DFT results

[transition-state theory on optB88-vdW//r2SCAN+rVV10] amorphous SiO₂ film surface with an areal OH density of 4.1/nm², reaction O-H* + HfCp(NMe2)3 → O-Hf(C5H5)(NMe2)2* + HNMe2 (HfCp(NMe2)3 = (cyclopentadienyl)tris(dimethylamido)hafnium) at a full inhibitor layer of methanesulfonic acid (bound by MeSO3H + OH* → CH3SO3* + H2O; 3.4 per nm²), less one molecule per cell,, cell footprint 1.45 nm², gas pressure set to 10 Pa (remark: not checked against measurements; an unconfirmed saddle; one patch of a glass that a learned potential made; the slab has a lower form; with estimated vibrations): Arrhenius activation energy E_a with the adsorbed state as initial state, T = 250 °C = 0.50 eV, lg(k/s⁻¹) for the reaction starting from the adsorbed state, 250 °C = 4.5, base-10 logarithm of the reactive sticking coefficient, 250 °C = -5.6
[transition-state theory on HSE06-D3(BJ)//r2SCAN+rVV10] amorphous Si₃N₄ film surface with NH₂ and NH site densities of 4.3 and 4.3 nm⁻², respectively, reaction N-H* + Ru(EtCp)2 → N-Ru(EtCp)* + EtCpH (Ru(EtCp)2 = bis(ethylcyclopentadienyl)ruthenium) at a full inhibitor layer of butanal (bound by butanal → C4H8O*; 0.9 per nm²), cell footprint 1.16 nm², gas pressure set to 10 Pa (remark: not checked against measurements; its edge-sharing tetrahedra may be unusually reactive; one patch of a glass that a learned potential made; the slab has a lower form; with estimated vibrations): Arrhenius activation energy E_a with the adsorbed state as initial state, T = 250 °C = 2.62 eV, lg(k/s⁻¹) for the reaction starting from the adsorbed state, 250 °C = -12.3, log10 of the rate constant of the reverse reaction in s⁻¹ at 250 °C = 6.4, E_a,des of the gaseous product at 250 °C (Arrhenius) = 0.89 eV, lg(k_des/s⁻¹) for gaseous product desorption, T = 250 °C = 9.8, base-10 logarithm of the reactive sticking coefficient, 250 °C = -20.2
[transition-state theory on ωB97M-V//r2SCAN+rVV10] amorphous Al₂O₃ film surface with an areal OH density of 7.2/nm², reaction [C2H5O]* + Ru(tmm)(CO)3 → [C2H5O]Ru(tmm)(CO)2* + CO (Ru(tmm)(CO)3 = tricarbonyl(trimethylenemethane)ruthenium) at a full inhibitor layer of ethanol (bound by EtOH + OH* → C2H5O* + H2O; 5.4 per nm²), cell footprint 1.11 nm², gas pressure set to 10 Pa (remark: not checked against measurements; one patch of a glass that a learned potential made; the slab has a lower form; with estimated vibrations): Arrhenius activation energy E_a with the adsorbed state as initial state, T = 250 °C = 1.87 eV, lg(k/s⁻¹) for the reaction starting from the adsorbed state, 250 °C = -6.1, log10 of the rate constant of the reverse reaction in s⁻¹ at 250 °C = 10.4, base-10 logarithm of the reactive sticking coefficient, 250 °C = -18.4
[transition-state theory on optB88-vdW//r2SCAN+rVV10] bare Ru(0001) surface, reaction HfCp(NMe2)3 → C11H22HfN3* + H* (by C-H scission; HfCp(NMe2)3 = (cyclopentadienyl)tris(dimethylamido)hafnium) at a full inhibitor layer of butanoic acid (bound by nPrCOOH → C4H7O2* + ½ H2; 6.3 per nm²), less one molecule per cell,, cell footprint 1.57 nm², gas pressure set to 10 Pa (remark: not checked against measurements; from a constrained structure, not a true saddle; with estimated vibrations): Arrhenius activation energy E_a with the adsorbed state as initial state, T = 250 °C = 5.29 eV, lg(k/s⁻¹) for the reaction starting from the adsorbed state, 250 °C = -42.6, base-10 logarithm of the reactive sticking coefficient, 250 °C = -54.8
[transition-state theory on r2SCAN+rVV10] bare W(110) surface, reaction Mo(PhEt)2 → C16H19Mo* + H* (by C-H scission; Mo(PhEt)2 = bis(ethylbenzene)molybdenum) at a full inhibitor layer of aniline (bound by aniline → C6H6N* + ½ H2; 2.0 per nm²), cell footprint 1.48 nm², gas pressure set to 10 Pa (remark: not checked against measurements; with estimated vibrations): Arrhenius activation energy E_a with the adsorbed state as initial state, T = 250 °C = 0.01 eV, log10(ν / s⁻¹) of the reaction out of the adsorbed state at 250 °C = 11.6, lg(k/s⁻¹) for the reaction starting from the adsorbed state, 250 °C = 11.6, log10 of the rate constant of the reverse reaction in s⁻¹ at 250 °C = 7.0